Computed values

am-InGaZnO4 with a surface OH concentration of 6.9 per nm², surface Ga atom (bonded to 3 O, and to N of the adsorbate; 1.1 Å below the adsorbate-free surface's top heavy atom) beside the adsorbed product of the step O-H* + O-Hf(NMe2)3* → (O)2Hf(NMe2)2* + HNMe2 (earlier: Hf(NMe2)4 binds at O-H and loses NMe2 as HNMe2), coverage 0.86 per nm² by HSE06 ΔSCF on r2SCAN+rVV10 geometries (remark: its lab check passed, but had no case like this; one small patch, and a learned potential made the glass; the surface is metastable, as it has a lower form; the product may have lower forms) -> core-level Ga 2p3/2 binding-energy shift (relative to the substrate's own line) 0.38 eV